SiHCl3 adsorbed on Si-terminated NiSi2(111) precovered with 8.7 Cl per nm², in-plane cell area 1.15 nm² by r2SCAN+rVV10//rev-vdW-DF2 (remark: the same calculation in rev-vdW-DF2 missed its lab check on clean surfaces; the surface itself rearranges) → chemisorption or physisorption energy (negative if bound) -0.35 eV, adsorption energy relative to that on the clean surface (positive = destabilized) 0.05 eV
clean GaN(10-10) surface, ordered monolayer of the phosphonic acid C2H7O3P (R-PO(OH)2 → RPO3H* + H*, R = ethyl, H* on a surface anion), packing density 3.04 molecules/nm², 1 per supercell by r2SCAN+rVV10 on rev-vdW-DF2 geometries (remark: not checked against measurements; protons moved, so the layer isn't quite the equation's product) → monolayer formation energy per molecule from the uncoated substrate and the vapor (negative values favorable) -5.77 eV
amorphous Ga-Zn oxide (Ga:Zn = 2:1), O atom (neighbours Ga at 1.81 Å (which has 4 O), Ga at 1.84 Å (5 O), Zn at 2.06 Å (4 O); 3.53 Å from the defect) at an O vacancy (charge 0; the missing O was bonded to 2 Ga and 1 Zn; nearest metals Ga at 1.4 Å, Ga at 1.6 Å, Zn at 2.4 Å, Ga at 3.1 Å and Ga at 3.3 Å) by LAK on r2SCAN geometries (remark: such values missed their lab check; a learned potential made the glass) → ¹⁷O C_Q -4.36 MHz, EFG asymmetry parameter η 0.85
CaTiO3 in the perovskite structure with 1 Na and 1 Ta substituting for Ca and Ti, respectively, per 8 f.u., single quasi-random supercell, zero stress by r2SCAN+rVV10 (remark: not checked against measurements; the perovskite cell's tilts and polarity may come from its cation order) → energy measured from the phase-separated perovskites 0.875 CaTiO3 + 0.125 NaTaO3 26.7 meV per formula unit
wurtzite ZnO (0001) slab model (space group P63mc, 7 cation layers, no substrate), 2×2 cell, with 2 × (OH⁻ added on the positive face and H⁺ added on the negative face), doped with 1 In for Zn and 1 N for O per 36 Å² cell, dopants in the middle layers by r2SCAN on r2SCAN+rVV10 geometries (remark: not checked against measurements) → solution energy (taking up bixbyite In2O3 and NH3 and giving off wurtzite ZnO and H2O) 2.347 eV per In
wurtzite AlN, vacancy-Y pair (V_N–Y_Al), charge 0, spin 1/2, about Cs symmetry, nucleus: Al with 4 N at 1.88 to 1.93 Å, 4.78 Å from the atom with the most spin by PBEsol on HSE06 geometries (remark: the isotropic part lacks core polarization) → ²⁷Al isotropic hyperfine coupling constant 9.55 MHz, ²⁷Al anisotropic hyperfine constant b (A∥ = a + 2b) 0.99 MHz
monoclinic HfO2 [P21/c], Si-F pair (Si_Hf–F_O), charge 0, spin 1/2, on the O site with 3 Hf at a mean 2.08 Å, about C1 symmetry, nucleus: Hf with 7 O at 2.03 to 2.24 Å, 3.48 Å from the atom with the most spin by HSE06 (remark: the isotropic part lacks core polarization) → isotropic component of the ¹⁷⁷Hf hyperfine tensor 9.13 MHz, axial part (A∥ − A_iso)/2 of the ¹⁷⁷Hf hyperfine tensor 0.78 MHz
ordered Hf0.5Zr0.5O2 [Pc], vacancy-Y pair (V_O–Y_Zr), O site, CN = 1 Hf + 2 Zr, ⟨d⟩ = 2.11 Å, M = 1 μB (q = +2) and 0 μB (q = +1) by HISS (remark: from an extrapolated curve; such values missed their lab check) → reorganisation energy λ for q = +2, starting at the q = +1 equilibrium geometry 1.35 eV, electron–phonon coupling strength (Huang–Rhys factor) in charge state +2, from the geometry of charge state +1 41
(101) surface of α-cristobalite SiO2 with 4.9 Q³ silanols/nm², band of the antisymmetric O-C stretch of CH bonded to two O (mixed with the bend of CH bonded to two O; one mode per cell) at the reacting site after the step O-Ru(C5H5)* + HCOOH → O-Ru(O2CH)* + CpH (earlier: RuCp2 binds at O-H and loses Cp as CpH), in-plane cell area of 1.6 nm² by r2SCAN+rVV10 (remark: such values missed their lab check in r2SCAN+rVV10; the product may have lower forms) → harmonic normal-mode frequency 1540 cm^-1, harmonic wavenumber with deuterium substituted for hydrogen 1515 cm^-1
CoSi [P213], free-standing (111) slab, 1.77 nm thick,, 28 atomic layers thick, inequivalent surfaces, Co termination on top, cleaved 0.71 Å above the next Si plane, current in the [10-1] direction at 300 K by r²SCAN (remark: not checked against measurements; magnetic here, unlike the bulk, perhaps spuriously; functionals differ widely on its moments) → ballistic Landauer conductance per width 1.61 G₀/nm, ballistic electrical conductance divided by cross-section area 0.0704 ×10¹⁵ S/m², per-area ballistic conductance ratio (G/A)/(G/A)_bulk 1.07, conductivity ratio σ/σ_bulk assuming equal, constant relaxation times 0.825, relative contribution of the majority spin channel to the total ballistic conductance 91 %
wurtzite Al0.75Sc0.25N co-doped with Ca (4.17% of cation sites) and Hf (4.17% of cation sites), zero external stress, single Al32Sc12Hf2Ca2N48 SQS cell, concerted ferroelectric switching via layered hexagonal geometry by LDA (remark: the same calculation in r2SCAN+rVV10 missed its lab check; real films switch at far lower fields) → intrinsic coercive field from the maximum slope of the switching path, forward 10.3 MV/cm, intrinsic coercive field from the maximum slope of the switching path, backward 8.4 MV/cm
gas-phase dissociative electron attachment e⁻ + Co(CO)(NO)(NMe3) → Co(CO)(NO)⁻ + NMe3 by PBE0-D3(BJ)//ωB97X-D3(BJ) (remark: not checked against measurements) → minimum energy thermochemically required for the reaction at 0 K -0.28 eV